Calculated properties

| formula | symmetry | method | result |
|---|---|---|---|
| La2PdAg | No. 38 | r2SCAN meta-GGA | nearest-neighbour bond length d(Pd–Ag) 3.01 angstrom; nearest-neighbour bond length d(La–Ag) 3.15 angstrom; nearest-neighbour bond length d(La–Pd) 3.17 angstrom |
| MnFeAl2 | No. 47 | r2SCAN meta-GGA | nearest-neighbour bond length d(Fe–Al) 2.57 angstrom; nearest-neighbour bond length d(Mn–Al) 2.64 angstrom |
| CdAl2Se4 | Fd-3m | r2SCAN meta-GGA | nearest-neighbour bond length d(Al–Se) 2.58 angstrom; nearest-neighbour bond length d(Cd–Se) 2.61 angstrom |
| TaPd12Sn3 | No. 123 | r2SCAN meta-GGA | first-neighbor distance r(Pd–Pd) 2.74 angstrom; nearest-neighbour bond length d(Ta–Pd) 2.74 angstrom; nearest-neighbour bond length d(Pd–Sn) 2.78 angstrom |
| Sc3ZnGa | No. 63 | r2SCAN meta-GGA | nearest-neighbour bond length d(Sc–Zn) 2.86 angstrom; nearest-neighbour bond length d(Sc–Ga) 2.88 angstrom |
| PrCrO4Cl | No. 12 | r2SCAN meta-GGA | nearest-neighbour bond length d(Cr–O) 1.61 angstrom; nearest-neighbour bond length d(Pr–O) 2.44 angstrom; nearest-neighbour bond length d(Pr–Cl) 2.81 angstrom |
| Sr5AuP | No. 11 | r2SCAN meta-GGA | nearest-neighbour bond length d(Sr–P) 2.99 angstrom; nearest-neighbour bond length d(Sr–Au) 3.12 angstrom |
| Ba5In2Bi6 | No. 55 | r2SCAN+rVV10 | nearest-neighbour bond length d(In–Bi) 2.96 angstrom; first-neighbor distance r(Bi–Bi) 3.04 angstrom; nearest-neighbour bond length d(Ba–Bi) 3.54 angstrom |
| LiPaTiO5 | No. 15 | r2SCAN meta-GGA | nearest-neighbour bond length d(Ti–O) 1.81 angstrom; nearest-neighbour bond length d(Li–O) 1.95 angstrom; nearest-neighbour bond length d(Pa–O) 2.14 angstrom |
| ordered Ba0.5Sr0.5Cu | No. 187 | r2SCAN+rVV10 | first-neighbor distance r(Cu–Cu) 2.50 angstrom; nearest-neighbour bond length d(Sr–Cu) 3.18 angstrom; nearest-neighbour bond length d(Ba–Cu) 3.28 angstrom |
| C5H3BrN2S | No. 14 | r2SCAN+rVV10 | nearest-neighbour bond length d(H–N) 1.04 angstrom; nearest-neighbour bond length d(C–H) 1.08 angstrom; nearest-neighbour bond length d(C–N) 1.33 angstrom; first-neighbor distance r(C–C) 1.37 angstrom; nearest-neighbour bond length d(C–S) 1.73 angstrom; nearest-neighbour bond length d(C–Br) 1.87 angstrom |
| Tl2BiInCl6 | No. 146 | r2SCAN+rVV10 | nearest-neighbour bond length d(Bi–Cl) 2.65 angstrom; nearest-neighbour bond length d(In–Cl) 3.02 angstrom; nearest-neighbour bond length d(Tl–Cl) 3.18 angstrom |